DFT results

We ran WC on tetragonal MgZnSi2P4 in I-4 and found that its volume is 20 Å³/atom.